Compound, Case, Method, Remark, Result
bare Ru(0001) slab, "reaction iPrOH → C3H7O* + H* (by C-H scission; iPrOH = isopropanol), 1.01 nm² surface unit cell", optB88-vdW//r2SCAN+rVV10, r2SCAN+rVV10 missed its lab check on barriers, barrier height measured from the adsorbed state 0.74 eV; saddle-point energy relative to the isolated reactants -0.20 eV
reaction Sc(CH3NC(CH3)NCH2)* → Sc* + CH3NC(CH3)NCH2* on Al/Sc-terminated Al3Sc(111) precovered with 12.1 N per nm², 1.16 nm² surface supercell, RPBE//rev-vdW-DF2, "the surface itself rearranges; the layer rearranges into a lower form than its reference; the layer has a lower arrangement that the search missed; counts from the reactant's rearranged layer; the top may be too high, as its layer is in a higher form than the reactant's; may include a further rebuilding of the surface; only an estimate, as no saddle converged", activation barrier relative to the adsorbed reactant 1.81 eV
S substituting for Al at the Σ5 (310)[001] symmetric tilt grain boundary in IrAl with the CsCl structure, 0.85 nm² per solute atom, RPBE, not checked against measurements, "Rice-Wang embrittlement energy per solute atom, signed negative for embrittlers and positive for cohesion enhancers, solute at its lowest-energy site on either fracture surface -1.61 eV"
breakdown of Ti(NH2)(HI)I already adsorbed on N/Ti-terminated TiN(100) into Ti(NH2)I* and HI*, -, rev-vdW-DF2, -, "transition-state Ti–I bond length for the bond being broken 3.47 Å; ν_imag of the transition state (magnitude, slab frozen) 26 1/cm; total net Bader charge of the adsorbed species in the TS geometry -0.17 e; zero-point vibrational energy correction to the forward reaction barrier 0.00 eV"
a-InGaZnO (In:Ga:Zn = 10:1:1), "In atom (with a share of the trapped electrons; neighbours O at 2.16, 2.17, 2.18, 2.23 and 2.33 Å; nearest metal In at 3.15 Å; 2.03 Å from the defect) at an O vacancy (charge 0; the missing O was bonded to 3 In; nearest metals In at 1.9 Å, In at 2.0 Å, In at 2.3 Å, In at 3.5 Å and In at 3.8 Å)", LAK ΔSCF on r2SCAN geometries, not checked against measurements; a learned potential made the glass; it may ionize in a larger cell, ΔBE(In 3d) relative to the In mean in the defect-free film -0.44 eV
gas-phase ion-pair formation e⁻ + Ir(C5Me5)(CO) → Ir(C5Me5)⁻ + CO⁺ + e⁻, -, ωB97M-V//ωB97X-D3(BJ), not checked against measurements; a ground state's spin is unsure, thermochemical threshold at 0 K 16.10 eV
a-InGaZnO (In:Ga:Zn = 5:1:6), "O atom (bonded to 1 In and 3 Zn; 3.86 Å from the defect) at an O vacancy holding one H (charge -1; as H on metal; the missing O was bonded to 1 In and 3 Zn; nearest metals Zn at 1.6 Å, Zn at 1.8 Å, In at 2.0 Å, Zn at 2.2 Å and Zn at 3.1 Å)", r²SCAN, "not checked against measurements; a learned potential made the glass; it may ionize in a larger cell; metals trap two of the electrons, and in HSE06 such forms are almost never as stable as charge +1; without the cell's charged background, about 0.2 eV higher per unit of positive charge; with the core hole its sign may differ", initial-state O 1s core-level shift (CLS) from the mean O binding energy in the defect-free film -0.02 eV; change in the atom's initial-state O 1s binding energy on introducing the defect -0.10 eV
clean RuAl(110), "C atom (bonded to 3 H and Al, and to Ru of the surface) of intact adsorbed AlMe2(OiPr), adsorption density 1.00 nm⁻²", RPBE ΔSCF on r2SCAN+rVV10 geometries, "not checked against measurements; at best metastable, as a reacted form is lower", "C 1s binding energy plus adsorbate-free surface work function, minus the 1s binding energy of C bonded to 3 H and Al in gaseous dimethylaluminium isopropoxide -1.31 eV"
Cu3 cluster on H-terminated Si(111) (one H per top Si atom), adsorbed without reacting with the surface, GGA-PBEsol, the same calculation in r2SCAN+rVV10 missed its lab check; rests on an intact structure that is metastable against reacting with the surface, energy of the heaped or upright form less the flat-lying form -0.17 eV
gas-phase dissociative ionization e⁻ + Ru(EtCp)Et → Ru(EtCp)⁺ + C2H5 + 2 e⁻, -, PBE0-D3(BJ)//ωB97X-D3(BJ), not checked against measurements, thermochemical threshold at 0 K 8.59 eV
amorphous InGaZnO4 (cooled at 270 K/ps), "O atom (bonded to 1 In and 2 Ga; 2.91 Å from the defect) at interstitial H (charge +1; as a hydroxyl; nearest metals Ga at 2.5 Å, Zn at 2.5 Å, Ga at 2.7 Å, Ga at 3.4 Å and In at 3.4 Å)", r²SCAN, such values missed their lab check; a learned potential made the glass, C_Q(¹⁷O) 5.93 MHz; η (EFG) 0.25
P_S in free-standing monolayer 2H-MoS2, -, rev-vdW-DF2, not checked against measurements, formation energy when neutral (from black P and α-S) 2.02 eV